First-principles data

Calculations on YAuAg in I4mm, no. 107 with HSE06 yield an average DOS within approximately ±0.2 eV of the Fermi level of 0.301 states/eV per atom and a Fermi-surface average of v_F of 7.378 10⁵ m/s.
With rSCAN, we obtain for B2 RhGa in Pm-3m an average DOS within approximately ±0.2 eV of the Fermi level of 0.390 states/eV per atom and a Fermi-surface average of v_F of 4.706 10⁵ m/s.